Calculated properties

When Al2NP (R3m, rhombohedral) (+1.6% biaxial strain in the (10-10) plane) is calculated with DFT (LDA), the computed energy gap is 0.00 eV.

When aluminum orthotantalate (AlTaO4) (P1, triclinic) (on the lattice of GaTaO4) is calculated with DFT-r2SCAN, the computed energy gap is 3.45 eV.

When C14H10N2 (P2_1/c, monoclinic) is calculated with HSE06+D3(BJ), the computed energy gap is 3.35 eV.

We ran DFT-PBEsol on Au6CdBi (Pmm2, orthorhombic) and found that its computed energy gap is 0.00 eV.

We ran DFT-HSE06 on V2MoS4Se2 (P3m1) and found that its computed energy gap is 0.00 eV.

When LiMnAs (P4/nmm) (+0.5% biaxial strain in the (100) plane) is calculated with DFT-PBEsol (remark: doubtful: the gap is so narrow that the bands may be crossed or inverted), the computed energy gap is 0.07 eV.

When AlMnSb2O8 (Cmmm, orthorhombic) (on the lattice of CrMnSb2O8) is calculated with DFT-HSE06, the computed energy gap is 2.04 eV.

When GaBP2 (P-4m2, tetragonal) (on the lattice of GaBAs2) is calculated with DFT-r2SCAN, the computed energy gap is 1.02 eV.

When AlV3C2N2 (P-6m2, hexagonal) is calculated with DFT-PBEsol, the computed energy gap is 0.00 eV.

When C6H2B2Cl2O4 (P-1) is calculated with DD-RSH-CAM, the computed energy gap is 6.32 eV.

When VPt7 (Fm-3m, cubic) is calculated with WC, the computed energy gap is 0.00 eV.

When Eu2H3I (P-3m1, trigonal) is calculated with PBEsol+SOC, the computed energy gap is 0.00 eV.

When Hf3Sn2S3Se7 (P3m1) is calculated with M06-HF, the computed energy gap is 5.25 eV.

We ran HSEsol on Y4FeZn3 (P4/mmm, tetragonal) (remark: doubtful: the cell isn't fully relaxed) and found that its computed energy gap is 0.00 eV.

When C20H10N4S2 (P-1, triclinic) (at 1 GPa) is calculated with HSE06+D3(BJ) (remark: doubtful: the cell isn't fully relaxed), the computed energy gap is 1.08 eV.

We ran rev-vdW-DF2 on silicon(IV) selenide (SiSe2) (Ibam, orthorhombic) (-0.75% uniaxial strain along [100]) (remark: doubtful: it relaxed to a cell whose proportions differ from the given one's by over 8%) and found that its computed energy gap is 1.41 eV. When unstrained SiSe2 (phase not stated) is measured, the band gap is 2.4 eV.